First-principles data

clean Si(001) 2×1, reaction SiHCl3(g) → SiCl3* + H* (dissociative adsorption) at the two atoms of one dimer (bare Si and bare Si), A = 2.36 nm² per surface cell; transition-state theory on r2SCAN+rVV10 (remark: this method missed its lab check on barriers); log10 of the surface reaction rate constant in s⁻¹, starting from the adsorbed state, at 800 °C: 10.6; log10 of the surface reaction rate constant in s⁻¹, starting from the adsorbed state, at 1000 °C: 10.8